Simulation summary

crystal & space group & functional & result \\
\hline
monoclinic C$_{10}$H$_6$N$_4$O$_4$S$_2$ & P2$_1$/c & r2SCAN+rVV10 & mean Bader basin volume (C) 9.3 Å³; mean Bader basin volume (H) 5.3 Å³; mean Bader basin volume (O) 15.8 Å³; mean Bader basin volume (N) 11.1 Å³; mean Bader basin volume (S) 22.6 Å³ \\
MoIr2 & Cmcm & r2SCAN & mean Bader basin volume (Mo) 12.0 Å³; mean Bader basin volume (Ir) 15.8 Å³ \\
hexagonal Y$_3$Al & P6$_3$/mmc & r2SCAN & mean Bader basin volume (Y) 22.6 Å³; mean Bader basin volume (Al) 40.2 Å³ \\
hexagonal SrSnGe & P6$_3$/mmc & r2SCAN & mean Bader basin volume (Sr) 21.7 Å³; mean Bader basin volume (Sn) 35.7 Å³; mean Bader basin volume (Ge) 30.9 Å³ \\
CaZnPb & P63/mmc & r2SCAN & mean Bader basin volume (Ca) 15.7 Å³; mean Bader basin volume (Zn) 22.2 Å³; mean Bader basin volume (Pb) 40.5 Å³ \\
monoclinic In$_5$AtBr$_4$ & C2/m & r2SCAN+rVV10 & mean Bader basin volume (In) 29.0 Å³; mean Bader basin volume (At) 50.0 Å³; mean Bader basin volume (Br) 35.7 Å³ \\
orthorhombic InBF$_4$ & Pmn2$_1$ & r2SCAN & mean Bader basin volume (In) 31.4 Å³; mean Bader basin volume (B) 1.0 Å³; mean Bader basin volume (F) 16.5 Å³ \\
TmRuGe & Pnma & r2SCAN & mean Bader basin volume (Tm) 15.1 Å³; mean Bader basin volume (Ru) 20.7 Å³; mean Bader basin volume (Ge) 18.2 Å³ \\
Nb7Au & P4/mmm & r2SCAN & mean Bader basin volume (Nb) 17.2 Å³; mean Bader basin volume (Au) 23.0 Å³ \\
monoclinic Li$_4$V$_2$OF$_7$ & Cm & r2SCAN+U & mean Bader basin volume (Li) 3.1 Å³; mean Bader basin volume (V) 8.9 Å³; mean Bader basin volume (O) 15.2 Å³; mean Bader basin volume (F) 14.5 Å³ \\
Pd4AlSn & Pnma & r2SCAN & mean Bader basin volume (Pd) 18.2 Å³; mean Bader basin volume (Al) 5.9 Å³; mean Bader basin volume (Sn) 16.3 Å³ \\
rhombohedral SnNb$_3$(PO$_4$)$_6$ & R3 & r2SCAN & mean Bader basin volume (Sn) 9.3 Å³; mean Bader basin volume (Nb) 9.3 Å³; mean Bader basin volume (P) 2.8 Å³; mean Bader basin volume (O) 16.5 Å³ \\
monoclinic AuCr(SO$_4$)$_2$ & C2/m & r2SCAN+U & mean Bader basin volume (Au) 28.8 Å³; mean Bader basin volume (Cr) 7.6 Å³; mean Bader basin volume (S) 3.5 Å³; mean Bader basin volume (O) 14.7 Å³ \\
tetragonal Ti$_5$Re$_4$Ga & P4/mmm & r2SCAN & mean Bader basin volume (Ti) 9.4 Å³; mean Bader basin volume (Re) 21.4 Å³; mean Bader basin volume (Ga) 18.7 Å³ \\
monoclinic Sr$_2$AgZnN & P2$_1$/m & r2SCAN & mean Bader basin volume (Sr) 20.6 Å³; mean Bader basin volume (Ag) 37.8 Å³; mean Bader basin volume (Zn) 21.2 Å³; mean Bader basin volume (N) 19.8 Å³ \\
cubic In$_5$Se$_8$ & F$\bar{4}$3m & r2SCAN+rVV10 & mean Bader basin volume (In) 17.6 Å³; mean Bader basin volume (Se) 32.4 Å³ \\
hexagonal BaTa$_3$Se$_6$ & P6$_3$/mcm & r2SCAN+rVV10 & mean Bader basin volume (Ba) 31.0 Å³; mean Bader basin volume (Ta) 14.4 Å³; mean Bader basin volume (Se) 29.8 Å³ \\
orthorhombic Ti$_5$Nb$_3$ & Pmm2 & r2SCAN & mean Bader basin volume (Ti) 15.1 Å³; mean Bader basin volume (Nb) 22.0 Å³ \\
monoclinic BaCaAlF$_7$ & P2/c & r2SCAN & mean Bader basin volume (Ba) 23.4 Å³; mean Bader basin volume (Ca) 11.3 Å³; mean Bader basin volume (Al) 3.0 Å³; mean Bader basin volume (F) 13.9 Å³ \\
Pd5AgAs & P4/mmm & r2SCAN & mean Bader basin volume (Pd) 16.5 Å³; mean Bader basin volume (Ag) 15.6 Å³; mean Bader basin volume (As) 13.7 Å³ \\
K4ZnU3N8 & R-3m & r2SCAN & mean Bader basin volume (K) 19.0 Å³; mean Bader basin volume (Zn) 12.5 Å³; mean Bader basin volume (U) 15.7 Å³; mean Bader basin volume (N) 15.6 Å³ \\
monoclinic Ba$_8$Au$_2$S & C2/m & r2SCAN & mean Bader basin volume (Ba) 53.0 Å³; mean Bader basin volume (Au) 51.3 Å³; mean Bader basin volume (S) 36.7 Å³ \\
hexagonal Zr$_2$Co$_{12}$Si$_7$ & P$\bar{6}$ & r2SCAN & mean Bader basin volume (Zr) 13.0 Å³; mean Bader basin volume (Co) 12.0 Å³; mean Bader basin volume (Si) 11.5 Å³ \\
monoclinic Cs$_3$Sr$_2$PaTe$_6$ & C2/m & r2SCAN+rVV10 & mean Bader basin volume (Cs) 41.2 Å³; mean Bader basin volume (Sr) 21.0 Å³; mean Bader basin volume (Pa) 22.4 Å³; mean Bader basin volume (Te) 53.1 Å³ \\